ScRuRhSb [F-43m] by DFT (r2SCAN) -> maximum magnetic moment on an individual atom 0.61 Bohr magnetons, magnetization 0.18 T, absolute value of the spin polarization at EF 97 %, magnetic energy difference ΔE = E_other − EFM (lowest-energy other order) 19 meV per magnetic atom
Dy2MgGe2 [P4/mbm, tetragonal] by DFT (PBE) -> V/N 22 Å³/atom
AcSbTe [Pnma, orthorhombic] by r²SCAN+rVV10 -> calculated band gap 0.6 eV
VOsP [Pnma, orthorhombic] by DFT (r2SCAN) -> formation energy -0.6 eV per atom